With DFT-PBE, we obtain for GaTaOs2 in Fm-3m, cubic a calculated energy gap of 0.00 eV.

Calculations on KNi2TeSe in I4mm with DFT-r2SCAN (remark: the magnetic order is undecided) yield a net spin moment of 0.36 μB/atom.

With DFT-PBE, we obtain for Ir4CaB4 in P42/n, tetragonal a net spin moment of 0.00 μB/atom.

Calculations on Cu2Cr3SbS8 in R-3m with DFT-r2SCAN yield a maximum local moment m_max of 2.73 Bohr magnetons, a J_s of 0.00 T, a magnitude of the spin polarisation of the Fermi-level density of states of 0.0 % and an energy of the lowest non-ferromagnetic order relative to the ferromagnetic state of -17 meV per magnetic atom.

Calculations on HgS in C2/c with r²SCAN+rVV10 yield a calculated lowest direct bandgap of 1.84 eV. Experimentally, HgS (hexagonal, P3121) has a band gap of 2.0 eV (300 K).

Calculations on Lu2BaF8 in C2/m, monoclinic with DFT-HSE06 yield a calculated energy gap of 9.39 eV.

With DFT-r2SCAN, we obtain for NiAgF3 in R-3c, rhombohedral an atomic volume of 12.0 Å^3/atom.

Calculations on Rb2MgCrF6 in P4/mmm with r²SCAN+U yield a density of 4.22 g/cm³.

Calculations on Co3Fe2Sc in P6/mmm, hexagonal with DFT-r2SCAN yield a net spin moment of 1.60 μB/atom.

Calculations on Tl4CsI5 in P4/m, tetragonal with r²SCAN+rVV10 yield an atomic volume of 38.5 Å^3/atom.

With DFT-r2SCAN, we obtain for Cu3Mg5Sc in C222, orthorhombic an atomic volume of 18.1 Å^3/atom.

Calculations on Nd2Tl in P63/mmc with DFT-PBE yield an enthalpy of formation of -0.27 eV per atom.

With mBJ, we obtain for CsCuSe in P63/mmc a calculated mBJ band gap of 1.15 eV.

With r²SCAN+U, with Eu²⁺ and U = 5 eV, we obtain for EuHBr in P4/nmm, tetragonal a position of the lowest unoccupied 4f level (r2SCAN+U) of 11.4 eV and an uppermost filled 4f level position calculated with r2SCAN + Hubbard U of 1.0 eV.

Calculations on BaRuC2N2 in P21/m, monoclinic with DFT-r2SCAN (remark: the magnetic order is undecided) yield a maximum local moment m_max of 0.39 Bohr magnetons, a J_s of 0.05 T, a magnitude of the spin polarisation of the Fermi-level density of states of 35 % and an energy of the lowest non-ferromagnetic order relative to the ferromagnetic state of 0.0 meV per magnetic atom.

With DFT-r2SCAN, we obtain for GaZnCuS3 in C2221, orthorhombic an atomic volume of 18.9 Å^3/atom.

With r²SCAN+D4, we obtain for (CH5N)(C2N2S4) in P1, triclinic an enthalpy of formation of 0.12 eV per atom.

With DFT-HSE06, we obtain for alpha-NaAlO2 in R-3m a calculated lowest direct bandgap of 6.86 eV.

With DFT-r2SCAN, we obtain for TiSiAs in I4/mmm, tetragonal a net spin moment of 0.00 μB/atom.

With r²SCAN+U, we obtain for CoBiRa2O6 in C2/m, monoclinic a density of 8.77 g/cm³ and a ΔE vs. competing phases of 51 meV atom⁻¹.

Calculations on AuAgSe2 in C2/m, monoclinic with r²SCAN+rVV10 yield a density of 8.63 g/cm³, a ΔE vs. competing phases of -7 meV atom⁻¹, a cohesive energy of 3.21 eV per atom and a N(E_F) of 0.14 per eV per atom.

With DFT-r2SCAN, we obtain for LaF3 in Pmmn a density of 6.41 g/cm³ and a cohesive energy of 6.06 eV per atom. As measured, LaF3 (P-3c1) has a cohesive energy of 6.13 eV per atom (heats of formation). As measured, LaF3 (hexagonal, P-3c1) has a density of 5.9 g/cm³ (298 K).

With r²SCAN+rVV10, we obtain for InLiBr2 in I4/mcm, tetragonal a net spin moment of 0.00 μB/atom.

With r²SCAN+rVV10, we obtain for Au3Lu3Sb4 in I-43d, cubic a net spin moment of 0.00 μB/atom.